Cu₄Nb (space group I4/m) was studied in DFT-r2SCAN, where its N(E) within ~0.2 eV of E_F equals 0.612 states/eV per atom, its single-crystal elastic constant C11 equals 231.1 GPa, its single-crystal elastic constant C12 equals 157.6 GPa, its single-crystal elastic constant C13 equals 137.1 GPa, its single-crystal elastic constant C33 equals 238.4 GPa and its single-crystal elastic constant C44 equals 45.77 GPa.

dinickel germanide (space group P6₃/mmc) was studied in v2-sregTM, where its N(E) within ~0.2 eV of E_F equals 0.604 states/eV per atom.

barium rhodate (space group P6₃/mmc) was studied in DFT-r2SCAN, where its N(E) within ~0.2 eV of E_F equals 0.558 states/eV per atom.

Within DFT-PBEsol, Au₂NiSn₄ (space group R3̄m) is found to have a N(E) within ~0.2 eV of E_F of 0.446 states/eV per atom.

Within DFT-r2SCAN, C₃Mo₂Ti₂ (space group R3̄m) (cell parameters taken from Zr₂Mo₂C₃) is found to have a N(E) within ~0.2 eV of E_F of 0.552 states/eV per atom.

Cu3Al (space group P63/mmc) (-2.25% biaxial strain in the (10-10) plane) was studied in DFT-r2SCAN, where its N(E) within ~0.2 eV of E_F equals 0.292 states/eV per atom and its average in-plane stress (tensile positive) equals -6.163 GPa.

Within DFT-PBEsol, a sheet of TiCl3 is found to have a N(E) within ~0.2 eV of E_F of 0.644 states/eV per atom, a spin polarization ratio near the Fermi energy of 99.85 % and a maximum local spin moment of 0.821 Bohr magnetons.

Ag₂Co₂In₃Sb₃ (space group P3m1) was studied in DFT-PBEsol, where its N(E) within ~0.2 eV of E_F equals 0.539 states/eV per atom, its G_VRH equals 25.63 GPa, its VRH Young's modulus equals 69.62 GPa, its single-crystal elastic constant C11 equals 117.1 GPa, its single-crystal elastic constant C12 equals 78.07 GPa and its single-crystal elastic constant C13 equals 63.73 GPa.

Al₅Hf₂Ir (space group C2/m) was studied in DFT-r2SCAN, where its N(E) within ~0.2 eV of E_F equals 0.400 states/eV per atom.

Ag₄Ga₃Sr₂Zn (space group P4̄m2) was studied in DFT-PBEsol, where its N(E) within ~0.2 eV of E_F equals 0.524 states/eV per atom.

Within DFT-r2SCAN, Al₄PtRu₂ (space group R3̄m) is found to have a N(E) within ~0.2 eV of E_F of 0.411 states/eV per atom, a G_VRH of 71.33 GPa, a VRH Young's modulus of 188.6 GPa, a single-crystal elastic constant C11 of 301.9 GPa, a single-crystal elastic constant C12 of 127.6 GPa and a single-crystal elastic constant C13 of 118.5 GPa.

BaGdS2 (space group R-3m) (-2.4% biaxial strain in the (0001) plane) was studied in SCAN+rVV10, where its N(E) within ~0.2 eV of E_F equals 0.365 states/eV per atom, its mean carrier speed at the Fermi energy equals 6.179 10⁵ m/s, its spin polarization ratio near the Fermi energy equals -0.98 % and its maximum local spin moment equals 6.909 Bohr magnetons.

Within WC, Ag2PdAl3 (space group P3m1) (remark: doubtful) is found to have a N(E) within ~0.2 eV of E_F of 0.292 states/eV per atom.

Ge₂HfNi (space group Pmn2₁) was studied in PBEsol+SOC, where its N(E) within ~0.2 eV of E_F equals 0.412 states/eV per atom.

CuPt₇ (space group Fm3̄m) was studied in MN15-L, where its N(E) within ~0.2 eV of E_F equals 1.253 states/eV per atom.

Within DFT-r2SCAN, OSe₂VY (space group C2/m) (treated as non-magnetic) is found to have a N(E) within ~0.2 eV of E_F of 1.299 states/eV per atom.

Within DFT-PBEsol, TiCoGe (space group P63/mmc) is found to have a N(E) within ~0.2 eV of E_F of 0.822 states/eV per atom and an energy difference ΔE with respect to the P6̄2m phase of 53.72 meV per atom.

GeIrMoRe (space group F4̄3m) (cell parameters taken from MoMnIrGe) was studied in DFT-PBEsol, where its N(E) within ~0.2 eV of E_F equals 0.938 states/eV per atom, its mean carrier speed at the Fermi energy equals 2.982 10⁵ m/s, its G_VRH equals 25.65 GPa, its VRH Young's modulus equals 75.24 GPa, its single-crystal elastic constant C11 equals 386.4 GPa and its single-crystal elastic constant C12 equals 369.3 GPa.

Within DFT (LDA), Ir7Pt (space group Fmm2) (+1.5% uniaxial strain along [001]) is found to have a N(E) within ~0.2 eV of E_F of 1.310 states/eV per atom.

Within DFT-HSE06, CoCuAl2 (space group Cmme) is found to have a N(E) within ~0.2 eV of E_F of 0.070 states/eV per atom.

Within DFT-PBEsol, V2Cu3Ni3 (space group Pmmm) is found to have a N(E) within ~0.2 eV of E_F of 1.276 states/eV per atom, a spin polarization ratio near the Fermi energy of 77.57 % and a maximum local spin moment of 1.459 Bohr magnetons.

Al₃CoNi₂Ru₂ (space group R3m) (+2% [11̄00] uniaxial strain) was studied in DFT-r2SCAN, where its N(E) within ~0.2 eV of E_F equals 0.555 states/eV per atom, its spin polarization ratio near the Fermi energy equals -53.56 %, its maximum local spin moment equals 2.185 Bohr magnetons, its E_strain equals 3.701 meV per atom and its σ (uniaxial, tension positive) equals 4.739 GPa.

Within DFT-r2SCAN, MoZn (space group I4/mmm) is found to have a N(E) within ~0.2 eV of E_F of 0.338 states/eV per atom.

Within optB88-vdW, Se₂SnTe₂Zr (space group P3̄m1) is found to have a N(E) within ~0.2 eV of E_F of 0.306 states/eV per atom.